Formula, Symmetry, Functional, ρλ along the worst axis [×10⁻¹⁶ Ω m²]
Ti3TaPd, C2/m, r²SCAN, 28.4